Simulation summary

Crystal	Space group	Case	Functional	Remark	Result
intermetallic Nb6InBi	Pm-3, No. 200	-	DFT-PBEsol	-	density of states N(E) averaged over approximately E_F ± 0.2 eV 1.326 states/eV per atom
intermetallic Y3AuAg2	P-3m1, No. 164	-	DFT-PBEsol	-	density of states N(E) averaged over approximately E_F ± 0.2 eV 0.662 states/eV per atom; polycrystalline shear modulus in the Voigt-Reuss-Hill approximation 32.40 GPa; modulus of elasticity (Hill average) 86.01 GPa; C11 130.2 GPa; C12 62.98 GPa; C13 57.20 GPa
titanium tungsten nitride (Ti3WN2)	Imm2, No. 44	-	DFT-r2SCAN	doubtful: the average over energy may be far from the value at the Fermi level itself, and can even change the other way	density of states N(E) averaged over approximately E_F ± 0.2 eV 0.629 states/eV per atom
BaMgAlSn2	I-4m2	+2.25% shear strain between [001] and [100]	DFT-r2SCAN	-	density of states N(E) averaged over approximately E_F ± 0.2 eV 0.385 states/eV per atom; strain energy E_s 0.769 meV/atom; shearing stress (τ) 0.385 GPa